Calculated properties

Q: What does DFT-r2SCAN give for the metal atom (of those within 4 Å) whose 1s level changes most at interstitial H (charge +1) in non-crystalline In-Zn oxide of metal composition In:Zn = 1:1 (remark: such values missed their lab check; a learned potential made the glass; some sites aren't minima in HSE06; some sites include a lasting rearrangement of the glass)?
A: The ⁶⁷Zn QCC magnitude (C_Q), avg. of 14 sites where the metal is Zn is 27.6 MHz, the min abs(C_Q) of ⁶⁷Zn over 14 sites where the atom is Zn is 10.4 MHz, the 14-site maximum of the magnitude of C_Q = eQV_zz/h for Zn-67 where the atom in question is Zn is 53.9 MHz and the SD (1σ) of abs(C_Q) for ⁶⁷Zn over 14 Zn sites is 12.7 MHz.

Task: estimate the r2SCAN on rescaled RPBE geometries result for C trapped at a vacancy in cobalt (P6$_3$/mmc, no. 194) (FM spin configuration) (remark: not checked against measurements; this functional tends to overestimate metals' moments).
Answer: log10 of the vacancy-to-host-atom ratio at which half of the carbon is trapped at 100 °C -5.1, log10 of the vacancy-to-host-atom ratio at which half of the carbon is trapped at 400 °C -3.3 and log10 of the vacancy-to-host-atom ratio at which half of the carbon is trapped at 800 °C -2.4

Task: estimate the r2SCAN+rVV10 on rescaled r2SCAN geometries result for Cl trapped at a vacancy of Mo in dimolybdenum carbide (Pbcn, no. 60) (Cl at Mo vacancy, 3 Mo and 4 C neighbours, host C displaced off lattice sites, vacancy formation included, Cl from HCl releasing H$_2$, elemental Mo reference) (remark: not checked against measurements).
Answer: dissolution energy neglecting zero-point vibrations 4.24 eV and zero-point-corrected dissolution energy (zero-point term from r²SCAN) 4.25 eV

Task: estimate the HISS result for a missing In atom next to a Sn substitutional on In (v$_\text{In}$–Sn$_\text{In}$) in bixbyite indium oxide (Ia-3, no. 206) (6-fold O-coordinated In site (mean distance 2.18 Å) and 6-fold O-coordinated In site (mean distance 2.19 Å), total magnetic moment 2 μB for q = +2 and 1 μB for q = +1) (remark: such barriers missed their lab check, and real ones can be far lower).
Answer: E$_b$,n (classical, CC diagram, q = +2 before capture) 0.27 eV and Marcus barrier for conduction-band electron capture by the +2 charge state 0.29 eV

Task: estimate the PW6B95-D3(BJ)//ωB97X-D3(BJ) result for the gas-phase abstraction ScCp2Cl + SiH3 → ScCp2 + SiH3Cl (remark: the same calculation in ωB97M-V missed its lab check on transition metals' reaction enthalpies).
Answer: 298 K reaction enthalpy 30.1 kJ mol⁻¹

Q: What does RPBE give for an ordered alloy with Cr on 1 of 16 W sites in W (Im-3m) (neutral W15Cr cell of symmetry Pm-3m, in tension along [100], other stresses relaxed) (remark: not checked against measurements; earlier instabilities weren't tested)?
A: The theoretical tensile strength, taken at the first true-stress peak is 26.7 GPa, the engineering strain corresponding to the ideal tensile strength is 12.5 % and the ideal tensile strength change (σ$_{alloy}$ − σ$_{host}$)/σ$_{host}$ is -2.7 %.

Q: What does LAK on r2SCAN geometries give for an O atom (bonded to 2 In and 2 Ga; 3.36 Å from the defect) at an O vacancy (charge 0; the missing O was bonded to 1 In, 1 Ga and 2 Zn; nearest metals Ga at 1.3 Å, Zn at 1.8 Å, Zn at 1.9 Å, In at 2.4 Å and In at 3.3 Å) in a-In–Ga–Zn–O with cation ratio In:Ga:Zn = 2:3:1 (remark: such values missed their lab check; a learned potential made the glass; the sign means little, as η is near 1)?
A: The ¹⁷O quadrupolar coupling constant C_Q is 2.17 MHz.

Q: What does r2SCAN+rVV10 give for the reaction Ga* + 3 F* + 2 THF(g) → Ga vacancy + GaF3(THF)2(g) at a top Ga atom (originally bonded to 3 F and 2 O) on fluorinated beta-Ga$_2$O$_3$(010), 11.6 F/nm² (1.37 nm² surface cell) (remark: not checked against measurements; the surface is metastable, as it has a lower form)?
A: The overall reaction energy per removed atom is 2.57 eV.

Q: What does DFT-HSE06 give for Si substituting for Hf in a TaC(001)/monoclinic HfO$_2$(001)/TaC(001) stack (3.2 Å from the electrode's outer plane at interface 1, in the monoclinic HfO2, at a site bonded to 1 C + 5 O, 7.5×10¹³ per cm²) (remark: one site in one model; the defect moves or rebonds away from this site; includes another atom's leaving its site; includes a wider rearrangement of the stack; another form of the defect shifts it differently; only its sign was checked against measurements)?
A: The electron barrier shift (positive for an increase in effective work function) is 0.74 eV.

Task: estimate the rev-vdW-DF2 result for CH$_3$C(CH$_2$)NCH(ads) on the mixed Ni–Si termination of NiSi(010) (unit cell edges b < a < c).
Answer: q$_{Bader}$(ads) -1.74 e, work function change upon adsorption at one adsorbate per 1.16 nm² -0.80 eV and largest harmonic frequency of the adsorbed species 3053 cm-1

Q: What does r2SCAN+rVV10 give for the reaction C5H5* → C5H4* + H* (ligand's decomposition on a metal; following CpH → C5H5* + H) on bare Ta(110) (1.23 nm² cell)?
A: The net Bader charge of the reacting H atom at the saddle point is -0.14 e.

Task: estimate the r2SCAN+rVV10 result for 2H-MoS2 (P63/mmc) with Cl on 2.08% of the S sites (7.7×10²⁰ cm⁻³) (bulk layered crystal, periodic array of neutral dopants, at the undoped r2SCAN+rVV10 lattice, site symmetry m) (remark: not checked against measurements; another form is close in energy, and other methods may prefer it).
Answer: mean radius R$_1$ of the first coordination shell of Cl 2.569 angstrom, shortest bond length around Cl 2.486 angstrom, longest bond length around Cl 2.736 angstrom, displacement of the Cl atom from its ideal lattice site 0.23 angstrom, magnetic moment per impurity atom 1 μB and mean NN distance d$_{NN}$ of the replaced atom (undoped host) 2.405 angstrom

Q: What does RPBE on rescaled r2SCAN geometries give for a free-standing 0.49 nm diameter [010] nanowire of Cu3Al (Pmmn) (with the a axis shorter than b, 8 atoms per repeat, as Al2Cu6) (remark: this method missed its lab check on elements' work functions; run without spin, though it may be magnetic)?
A: The workfunction ϕ is 4.06 eV.

Q: What does r2SCAN on HSE06 geometries give for Pt at a substitutional site (Pt$_\text{C}$) in carbon (Fd-3m, no. 227) (charge +1, spin 1/2, about C3v symmetry, nucleus: C with 4 C at 1.52 to 1.55 Å, 2.26 Å from the atom with the most spin, mean of 3 alike) (remark: in a test radical the isotropic part was over 25% off the all-electron value)?
A: The ¹³C isotropic hyperfine parameter a$_{iso}$ is 37.2 MHz and the ¹³C anisotropic hyperfine parameter b (A∥ = a + 2b) is 3.89 MHz.

Q: What does rev-vdW-DF2 give for the band of the antisymmetric N-C stretch of CH3 bonded to N (the highest in wavenumber of 3 such; one mode per cell) at the reacting site after the step Hf(NMe2)4 → Hf(NMe2)3* + NMe2* on uncovered AlN(10-10) (cell area 0.9 nm²) (remark: the product may have lower forms)?
A: The ω$_{harm}$ is 1155 cm-1.

Task: estimate the LAK on r2SCAN geometries result for a Ga atom (neighbours O at 1.83, 1.88, 1.89 and 1.89 Å; nearest metal Ga at 3.10 Å; 1.94 Å from the defect) at an O vacancy (charge +2; the missing O was bonded to 2 In and 1 Ga; nearest metals Ga at 1.9 Å, In at 2.5 Å, In at 2.8 Å, In at 3.2 Å and In at 3.6 Å) in non-crystalline In-Ga oxide of metal composition In:Ga = 2:1 (remark: such values missed their lab check; a learned potential made the glass; includes a lasting rearrangement of the glass).
Answer: ⁷¹Ga NMR quadrupolar coupling parameter C_Q 25.2 MHz and η$_Q$ 0.30

Q: What does DFT-r2SCAN give for a free-standing 0.57 nm thick (001) film of tantalum phosphide (I4$_1$md, no. 109) (non-symmetric slab, 4 layers of atoms, tantalum-terminated upper face decorated with ordered fluorine adatoms (9 nm⁻²), at 300 K, current parallel to the more resistive <100> axis in the film plane) (remark: not checked against measurements)?
A: The ballistic conductance per unit width at E − E$_F$ = -0.2 eV is 3.02 G₀/nm, the ballistic conductance per unit width at E − E$_F$ = -0.1 eV is 2.55 G₀/nm, the ballistic conductance per unit width at E − E$_F$ = +0.1 eV is 2.42 G₀/nm and the ballistic conductance per unit width at E − E$_F$ = +0.2 eV is 2.51 G₀/nm.

Q: What does RPBE//rev-vdW-DF2 give for Al(N(CH3)2)2(dmap) adsorbed on Al-terminated Ni2Al3(10-11) (dmap: 1-dimethylamino-2-propoxide) (remark: the same calculation in rev-vdW-DF2 missed its lab check)?
A: The adsorbate binding energy (negative = attractive) is -1.09 eV and the formation energy relative to Al(s), CH$_4$(g), H$_2$O(g), NH$_3$(g) and H$_2$(g) is 7.83 eV.

Task: estimate the r2SCAN+rVV10 result for the band of the bend of OH bonded to two Hf (the higher in wavenumber of 2 such; one mode per cell) at the reacting site after the step O-H* + SiMe3(NMe2) → O-SiMe3* + HNMe2 on amorphous HfO$_2$ surface carrying 6.7 × 10¹⁴ OH/cm² (cell area 1.2 nm²) (remark: not checked against measurements; one small patch, and a learned potential made the glass; the product may have lower forms).
Answer: integrated IR absorption intensity per cell, polarised along the surface normal 0.3 km/mol

Q: What does HISS give for C at an interstitial site next to Pt at a substitutional site (C$_\text{i}$–Pt$_\text{Si}$) in diamond cubic silicon (Fd-3m, no. 227) (net spin moment: 0 μB for charge 0, 1 μB for charge -1, metastable defect configuration for charge -1) (remark: the same atoms are lower as another defect; the spin is unsure; such values missed their lab check)?
A: The emission FWHM at 0 K for electron capture in charge state 0 is 0.10 eV and the full width at half maximum of the emission band at 0 K for hole capture at charge -1 is 0.10 eV.

Q: What does DFT-PBEsol give for a single In adatom on β-Si3N4(10-10) with 4.5 NH2 and 4.5 NH per nm² (not reacted with the substrate) (remark: the same calculation in r2SCAN+rVV10 missed its lab check)?
A: The E$_b$ = E$_{slab}$ + E$_{atom}$ − E$_{slab}$+atom is 0.76 eV.

Q: What does DFT-HSE06 give for an Y substitutional on Ti (Y$_\text{Ti}$) in tetragonal barium titanate (remark: the perfect host is probably unstable at 0 K)?
A: The r$_{min}$(Y–O), charge state q = +1 is 2.15 angstrom and the magnitude of the Y displacement from its lattice site for defect charge +1 is 0.08 angstrom.

Q: What does LAK on r2SCAN geometries give for a Zn atom (bonded to 5 O; to 4 O without the defect; 2.54 Å from the defect) at an O vacancy holding two H (charge +2; as one H on metal and a hydroxyl; the missing O was bonded to 2 Ga and 1 Zn; nearest metals Ga at 1.9 Å, Ga at 1.9 Å, Ga at 3.5 Å, Zn at 3.8 Å and Ga at 3.8 Å) in non-crystalline Ga-Zn oxide of metal composition Ga:Zn = 1:1 (remark: such values missed their lab check; a learned potential made the glass; includes a lasting rearrangement of the glass)?
A: The ⁶⁷Zn quadrupolar coupling constant C_Q is 21.2 MHz.

Task: estimate the LAK on r2SCAN geometries result for In-site-doped InP (F-43m) with 6.1×10²⁰ Pb atoms per cm³ (3.12% of that sublattice) (periodic dopant array, charge state q = 0, cell fixed to the undoped r2SCAN+rVV10 lattice, no SOC) (remark: not checked against measurements; its carriers are neither clearly free nor bound).
Answer: computed mean energy of the majority-spin in-gap impurity band above the valence band maximum 1.13 eV, computed onset of the in-gap majority-spin impurity band (VBM set to zero) 0.82 eV, computed upper edge of the majority-spin impurity band in the gap, measured from the valence band maximum 1.19 eV, occupied fraction of the impurity-derived majority-spin gap states 100 %, in-gap IB weight on Pb (majority spin, ↑) 28 % and degree of localisation of the majority-spin in-gap impurity band on the atoms neighbouring Pb 50 %

Task: estimate the r2SCAN+rVV10 result for a Si dangling bond (Si₂Ge back-bonds) near the interface of SiO$_2$ with Si$_{0.5}$Ge$_{0.5}$(001) strained to the Si lattice (0.8 Å into the Si0.5Ge0.5 from interface 2, total charge 0, reaction: Si• + NH3 → Si-NH2 + H) (remark: one path at one site in one model; the bonds that change differ from those named; the released atom ends up bonded, not free; not checked against measurements).
Answer: energy of the transition state relative to the final state 0.86 eV

Q: What does r2SCAN+rVV10 on rev-vdW-DF2 geometries give for an ordered monolayer of the alkyne C14H26 (R-C≡CH → RCC* + ½ H2, R = dodecyl) on bare Ni(111) (4.81 molecules per nm², 1 per cell) (remark: not checked against measurements; uncertain by about 0.2 μB)?
A: The Δμ$_{spin}$ of the ferromagnetic slab (coated − uncoated) is -1.1 μB per molecule.

Task: estimate the RPBE on r2SCAN geometries result for vacancy-mediated migration of Cr in titanium trialuminide (I4/mmm, no. 139) (starting from an Cr_Al–V_Al pair, whose minimum-energy arrangement puts Cr on the Ti sublattice) (remark: not checked against measurements; an upper bound; activation energies built on it missed their lab check).
Answer: migration barrier within the (001) plane 1.07 eV, E$_m$ (3D), upper bound 1.42 eV and peak energy of the highest impurity–vacancy exchange step, measured from the most strongly bound impurity–vacancy pair 0.82 eV

Task: estimate the transition-state theory on HSE06-D3(BJ)//r2SCAN+rVV10 result for the reaction Br* + H* → HBr(g) (recombinative desorption) at neighbouring atoms of two dimers in one row (Ge-Br and Sn-H) on otherwise H-covered Ge(001)-2×1 (2.56 nm² cell) (remark: r2SCAN+rVV10 missed its lab check on barriers; the products lie above the transition state; the saddle may be that of another motion).
Answer: log10(k/s⁻¹) at 300 °C -1.4, log10(k/s⁻¹) at 400 °C 0.9 and log10(k/s⁻¹) at 500 °C 2.7

Q: What does PBEsol on HSE06+D3(BJ) geometries give for an O vacancy (charge 0; 4.2 Å into the amorphous HfO2 from the interface; nearest its centre are Hf at 1.9 Å, Hf at 1.9 Å and Hf at 2.0 Å) in a stack of non-crystalline HfO$_2$ on top of a single WSe$_2$ monolayer (remark: atoms' shifts narrowly missed their lab check; one small model of the interface)?
A: The defect-induced Hf 4f XPS binding energy shift in the initial-state approximation, averaged over 2 atoms located 1.9 Å from the center of the defect is -0.04 eV, the initial-state shift in the 4f binding energy of one hafnium atom caused by the defect centered 2.0 Å away is -0.30 eV, the initial-state shift in the 1s binding energy of one oxygen atom caused by the defect centered 2.4 Å away is 0.32 eV, the defect-induced O 1s XPS binding energy shift in the initial-state approximation, averaged over 2 atoms located 2.5 Å from the center of the defect is 0.15 eV, the initial-state shift in the 1s binding energy of one oxygen atom caused by the defect centered 2.6 Å away is 0.07 eV and the initial-state shift in the 1s binding energy of one oxygen atom caused by the defect centered 2.8 Å away is 0.10 eV.

Q: What does DFT-HSE06 give for a near-interfacial H_i defect in the SiO$_2$-on-4H-SiC(11-20) structure (2.2 Å deep in the amorphous SiO$_2$ measured from interface #1, number of O bonds 1 for charge +1 e and 1 for charge -1 e) (remark: one site in one model; the defect moves or rebonds away from this site; the H stays a proton, with its electrons on the stack's own atoms)?
A: The total spin magnetic moment (q = 0) is 1 μB, the shortest bond length of the H atom, to O, charge state 0 is 0.964 angstrom, the atomic charge of H in the intrinsic atomic orbital basis, charge state 0 is 0.41 e and the highest Hirshfeld atomic spin density, on Si, q = 0 is 0.55 μB.

Task: estimate the r2SCAN+rVV10 on rev-vdW-DF2 geometries result for an ordered monolayer of the phosphonic acid C6H2F5O3P (R-PO(OH)2 → RPO3H* + H*, R = pentafluorophenyl, H* on a surface anion) on bare monoclinic ZrO2(-111) (3.38 molecules per nm², 3 per cell) (remark: this kind of calculation missed its lab check; such changes were mostly too negative; protons moved, so the layer isn't quite the equation's product).
Answer: work function change upon coating (vacuum level shift, no band bending) 0.39 eV

Q: What does DFT-HSE06 give for S on O's site in rutile SnO2 (P42/mnm) (net spin 0 μB at charge +2 and 1 μB at charge +1, in a metastable form at charge +2) (remark: one charge is never the lowest (negative U); a lower electronic state was found; such values missed their lab check)?
A: The ΔE$_{rel}$ at q = +2, initial geometry q = +1 is 2.12 eV.